Calculated properties

* TiGe (Immm): r2SCAN crystallographic density Dx 5.641 g/cm^3, mean nearest-neighbour (NN) spacing 2.578 Å, a 4.076 Å, unit-cell parameter b 5.847 Å, c 11.91 Å, avg. NN distance at the Ti site (4 neighbors) 2.646 Å; vs measured: TiGe (orthorhombic, Pmm2): density = 5.86 g/cm³
* AlCoPt2 (P4/mmm): r2SCAN crystallographic density Dx 14.29 g/cm^3, mean nearest-neighbour (NN) spacing 2.662 Å, a 3.919 Å, c 3.603 Å, avg. NN distance at the Co site (12 neighbors) 2.698 Å
* CoGeTa (P4/nmm): r2SCAN crystallographic density Dx 12.39 g/cm^3, mean nearest-neighbour (NN) spacing 2.467 Å, a 3.675 Å, c 6.201 Å, avg. NN distance at the Ta site (9 neighbors) 2.696 Å
* AuCo2MnN (P4/mmm): r2SCAN crystallographic density Dx 10.91 g/cm^3, mean nearest-neighbour (NN) spacing 2.090 Å, a 3.836 Å, c 3.969 Å, avg. NN distance at the Au site (12 neighbors) 2.744 Å
* LiSiSr2 (Amm2): r2SCAN crystallographic density Dx 2.756 g/cm^3, mean nearest-neighbour (NN) spacing 2.884 Å, a 4.721 Å, unit-cell parameter b 4.837 Å, c 11.09 Å, avg. NN distance at the Li site (2 neighbors) 2.574 Å
* NaAsH2 (Cm): PBEsol crystallographic density Dx 2.559 g/cm^3, mean nearest-neighbour (NN) spacing 1.803 Å, a 7.638 Å, unit-cell parameter b 4.902 Å, c 4.054 Å, β (conventional cell) 121.3 degrees
* KAg3SnSe4 (P-43m): r2SCAN crystallographic density Dx 4.571 g/cm^3, mean nearest-neighbour (NN) spacing 2.685 Å, a 6.617 Å, avg. NN distance at the Sn site (4 neighbors) 2.530 Å
* AuBaNaTe2 (P2/c): r2SCAN crystallographic density Dx 5.629 g/cm^3, mean nearest-neighbour (NN) spacing 2.887 Å, a 7.917 Å, unit-cell parameter b 5.312 Å, c 8.912 Å, β (conventional cell) 105.4 degrees
* ordered Ga0.6Al0.4Bi (C2): r2SCAN crystallographic density Dx 6.753 g/cm^3, mean nearest-neighbour (NN) spacing 2.751 Å, a 14.22 Å, unit-cell parameter b 6.360 Å, c 10.06 Å, β (conventional cell) 135.0 degrees
* Ba3In2As3P (C2): r2SCAN crystallographic density Dx 5.165 g/cm^3, mean nearest-neighbour (NN) spacing 2.830 Å, a 14.34 Å, unit-cell parameter b 11.12 Å, c 7.232 Å, β (conventional cell) 90.22 degrees
* CuGaHf (P-6m2): r2SCAN crystallographic density Dx 10.75 g/cm^3, mean nearest-neighbour (NN) spacing 2.544 Å, a 4.141 Å, c 6.483 Å, avg. NN distance at the Ga site (3 neighbors) 2.430 Å
* MgS2Se2Sn3 (R-3m): r2SCAN crystallographic density Dx 5.146 g/cm^3, mean nearest-neighbour (NN) spacing 2.869 Å, a 4.074 Å, c 40.57 Å, avg. NN distance at the Sn site (6 neighbors) 2.960 Å
* KTlCu2Br3Cl (P1): r2SCAN crystallographic density Dx 4.493 g/cm^3, mean nearest-neighbour (NN) spacing 2.450 Å, a 6.756 Å, unit-cell parameter b 6.756 Å, c 6.759 Å, mean nearest-neighbour (NN) separation for chlorine 2.127 Å
* Ag2Al (Fm-3m): r2SCAN crystallographic density Dx 7.096 g/cm^3, mean nearest-neighbour (NN) spacing 2.642 Å, a 6.102 Å, avg. NN distance at the Ag site (4 neighbors) 2.642 Å; vs measured: Ag2Al (Mg type (hP2), P63/mmc): density = 8.12 g/cm³
* MnPt (Pm-3m): r2SCAN (remark: not the ground state) crystallographic density Dx 13.79 g/cm^3, mean nearest-neighbour (NN) spacing 2.694 Å, a 3.111 Å, avg. NN distance at the Pt site (8 neighbors) 2.694 Å
* InAlAsP (P-4m2): r2SCAN crystallographic density Dx 4.244 g/cm^3, mean nearest-neighbour (NN) spacing 2.476 Å, a 4.088 Å, c 11.60 Å, avg. NN distance at the P site (4 neighbors) 2.482 Å
* AgLa2PtZn4 (Amm2): r2SCAN crystallographic density Dx 8.662 g/cm^3, mean nearest-neighbour (NN) spacing 2.726 Å, a 7.029 Å, unit-cell parameter b 4.568 Å, c 10.06 Å, avg. NN distance at the Ag site (9 neighbors) 2.850 Å
* AuGaPd2Sn (P3m1): r2SCAN crystallographic density Dx 10.80 g/cm^3, mean nearest-neighbour (NN) spacing 2.618 Å, a 4.412 Å, c 5.457 Å, avg. NN distance at the Ga site (8 neighbors) 2.833 Å
* H (I4/mmm), at a pressure of 1 GPa: HSE06+D3 crystallographic density Dx 0.198 g/cm^3; vs measured: H2 (solid, P63/mmc) at ambient pressure: density = 89 kg/m³ (solid at low temperature)
* Co8Mo (I4/mmm): r2SCAN crystallographic density Dx 9.235 g/cm^3, mean nearest-neighbour (NN) spacing 2.458 Å, a 7.563 Å, c 3.567 Å, avg. NN distance at the Co site (12 neighbors) 2.517 Å
* InNiSn (Ima2): r2SCAN crystallographic density Dx 8.765 g/cm^3, mean nearest-neighbour (NN) spacing 2.730 Å, a 5.442 Å, unit-cell parameter b 6.380 Å, c 6.378 Å, avg. NN distance at the Ni site (10 neighbors) 2.734 Å
* L12 CoNi3, biaxially strained by +1.6% in the (001) plane: r2SCAN (remark: doubtful: the cells may be in different spin or electronic states, so their differences needn't come from the stated change) crystallographic density Dx 9.155 g/cm^3, mean nearest-neighbour (NN) spacing 2.453 Å, min. Co–1NN distance 2.453 Å, lattice strain perpendicular to the (001) planes -2.718 %
* MoTe4V (P-6m2): r2SCAN+rVV10 crystallographic density Dx 7.022 g/cm^3, mean nearest-neighbour (NN) spacing 2.713 Å, a 3.573 Å, c 14.06 Å, avg. NN distance at the Te site (3 neighbors) 2.713 Å
* CdN2W (P63mc): r2SCAN crystallographic density Dx 11.22 g/cm^3, mean nearest-neighbour (NN) spacing 2.108 Å, a 2.961 Å, c 12.64 Å, mean radius of the first coordination shell around the cadmium site 2.154 Å